| Formula | Space group | Theory | Remark | Total magnetic moment per atom [Bohr magnetons per atom] |
|---|---|---|---|---|
| SrAuBi | P63mc | r²SCAN+rVV10 | - | 0.00 |
| 1T-Li2NiO2 | - | r²SCAN | - | 0.00 |
| LiMg2Si | Fm-3m, no. 225 | GGA-PBE | - | 0.00 |
| CdInAlTe4 | I-4, no. 82 | HSE06+D3 | - | 0.00 |
| Eu2NiRhI | P-6m2, no. 187 | r²SCAN+rVV10 | the magnetic order is undecided | 2.76 |
| La2LuScO6 | C2/m | r²SCAN | - | 0.00 |
| half-Heusler NbCoSb | - | GGA-PBEsol | - | 0.00 |
| HgTaF7 | Cmcm, no. 63 | r²SCAN | - | 0.00 |
| BaSO4 | R3m, no. 160 | r²SCAN | - | 0.00 |
| Li2CaSiSe4 | I-42m, no. 121 | r²SCAN | - | 0.00 |
| BaY2In3 | P4/mmm, no. 123 | GGA-PBE | - | 0.00 |
| LaCu2 | P6/mmm | GGA-PBE | - | 0.00 |
| Li3Pd8Pb5 | Pm-3m | r²SCAN+rVV10 | - | 0.00 |
| K2PdTe2 | Immm, no. 71 | r²SCAN+rVV10 | - | 0.00 |
| HAsO2 | Iba2, no. 45 | r²SCAN | - | 0.00 |
| scotlandite (PbSO3) | - | r²SCAN+rVV10 | - | 0.00 |
| CaNd2Pd2 | P4/mbm, no. 127 | r²SCAN | 4f moments left out | 0.00 |
| NbSiS | Immm | GGA-PBE | - | 0.00 |
| MgSnI4 | P-31m, no. 162 | r²SCAN+rVV10 | - | 0.00 |
| K4Ca(CN2)3 | Im-3m, no. 229 | HSE | - | 0.00 |
| La2CoCuGa6 | P4mm | r²SCAN | - | 0.00 |
| MoSi2-type Zr2Pd | - | r²SCAN+rVV10 | - | 0.00 |
| half-Heusler YbAuBi | - | r²SCAN+rVV10 | - | 0.00 |
| TaIr | P4/mmm | GGA-PBE | - | 0.00 |
| ScSiCl | P4/nmm, no. 129 | r²SCAN+rVV10 | - | 0.00 |
| IrB3S3 | Cm, no. 8 | r²SCAN | - | 0.00 |
| CaNdNi2 | Pmma, no. 51 | r²SCAN | 4f moments left out | 0.00 |
| BaRhGe3 | I4mm | r²SCAN | - | 0.00 |
| TbRu2P2 | I4/mmm, no. 139 | r²SCAN | 4f moments left out | 0.00 |
| RaBaPd2P2 | P21, no. 4 | r²SCAN | - | 0.00 |
| CsCl-type YAg | - | r²SCAN | - | 0.00 |
| Cu3Zn4S6 | P3m1 | r²SCAN | - | 0.00 |